Calculated properties

Task: estimate the r2SCAN result for K4MgTe3O12 (R-3m).
Answer: net magnetization 0.00 μ_B/atom

Q: What does r2SCAN+U give for MgMn(HF2)2F2 (P21/c) (remark: the magnetic order is undecided)?
A: The net magnetization is 0.00 μ_B/atom.